DFT results

The (100) surface plane of monoclinic In₅Ag₂ [No. 12] (10.0 Å slab) was studied in r2SCAN (remark: doubtful: the cells may differ in a second way, such as a distortion that only some of them made, so their differences needn't come from the stated change), where its E_vac − EF equals 3.93 eV.